Within DFT (r2SCAN), a random alloy of Y0.625Gd0.375NbO4 [#15] is found to have a mixing energy of 0.6 meV per atom and a spin magnetisation per atom of 0.00 μB per atom. A random alloy of CuGa0.25Fe0.75S2 [I-42d] was studied in DFT (r2SCAN), where its mixing energy equals 5.1 meV per atom, its mixing enthalpy interaction parameter equals 0.109 eV per shared site and its spin magnetisation per atom equals 0.00 μB per atom. Within r²SCAN+rVV10, a random alloy of Mn0.75Mg0.25Se [#216] is found to have a mixing energy of 6.3 meV per atom, a mixing enthalpy interaction parameter of 0.067 eV per shared site, a spin magnetisation per atom of 0.00 μB per atom and a unit-cell volume increase over the Vegard value of 0.3 %. A random alloy of V0.5Fe1.5O3 [R-3c] was studied in r²SCAN+U, where its mixing energy equals 2.3 meV per atom, its mixing enthalpy interaction parameter equals 0.031 eV per shared site and its spin magnetisation per atom equals 0.00 μB per atom. Within r²SCAN+U, a random alloy of Co0.25Ni0.75TiO3 [#148] is found to have a mixing energy of 0.9 meV per atom, a mixing enthalpy interaction parameter of 0.023 eV per shared site and a spin magnetisation per atom of 0.00 μB per atom. A random alloy of Mn0.5Be0.5Se [#216] was studied in DFT (r2SCAN), where its mixing energy equals 52.8 meV per atom, its mixing enthalpy interaction parameter equals 0.423 eV per shared site, its spin magnetisation per atom equals 0.00 μB per atom and its unit-cell volume increase over the Vegard value equals 0.0 %. Within DFT (r2SCAN), a random alloy of La3Ir0.5Ta0.5O7 [Cmcm] is found to have a mixing energy of 0.8 meV per atom, a mixing enthalpy interaction parameter of 0.036 eV per shared site and a spin magnetisation per atom of 0.00 μB per atom. Within r²SCAN+rVV10, a random alloy of Pd0.062Ge0.938S [#62] (remark: The cell didn't keep the structure that is given, since its layers have bonded to each other (one Pd-S contact between them has closed from 3.23 to 2.46 Å), so its values are those of a distorted form) is found to have a mixing energy of 21.7 meV per atom, a mixing enthalpy interaction parameter of 0.741 eV per shared site, a mass per unit volume of 4.28 g/cm³ and a unit-cell volume increase over the Vegard value of 0.0 %. Within r²SCAN+U, a random alloy of Zn0.125Ni0.875TiO3 [#148] is found to have a mixing energy of 0.3 meV per atom, a mixing enthalpy interaction parameter of 0.013 eV per shared site and a spin magnetisation per atom of 0.00 μB per atom. Within DFT (r2SCAN), a random alloy of Cu0.25Zn0.75WO4 [#13] is found to have a mixing energy of 5.3 meV per atom and a spin magnetisation per atom of 0.00 μB per atom. A random alloy of Y0.125Gd0.875AlO3 [#62] was studied in DFT (r2SCAN), where its mixing energy equals 0.7 meV per atom and its spin magnetisation per atom equals 0.00 μB per atom. Within DFT (r2SCAN), a random alloy of CuGa0.75Fe0.25S2 [I-42d] is found to have a mixing energy of 5.3 meV per atom, a mixing enthalpy interaction parameter of 0.114 eV per shared site, a spin magnetisation per atom of 0.00 μB per atom and a unit-cell volume increase over the Vegard value of 0.3 %.